Simulation summary

[PBE+D3(BJ)] WHfO4 (space group P-6m2, No. 187): formation energy from the elements = -2.26 eV/atom
[PET-OMat-S (machine-learned potential)] Pt4Pd2Ge3 (space group Amm2): formation energy from the elements = -0.41 eV/atom
[MACE-MPA-0 (machine-learned potential)] SnReS4, ultrathin sheet: formation energy from the elements = -0.18 eV/atom
[DFT-PBE] NaAuHg (space group P-6m2, No. 187): formation energy from the elements = -0.25 eV/atom